[r2SCAN] Ca2YNbO6 (No. 14): elastic constant (C44) = 83.1 GPa, elastic constant (C55) = 71.0 GPa, elastic constant (C66) = 87.1 GPa, elastic constant (C15) = 0.1 GPa, elastic constant (C25) = 14.3 GPa, elastic constant (C35) = -17.0 GPa
[r2SCAN+rVV10] C18H32CdN6O8 (C2): elastic constant (C11) = 19.1 GPa, elastic constant (C12) = 7.9 GPa, elastic constant (C13) = 10.5 GPa, elastic constant (C22) = 24.5 GPa, elastic constant (C23) = 11.0 GPa, elastic constant (C33) = 25.9 GPa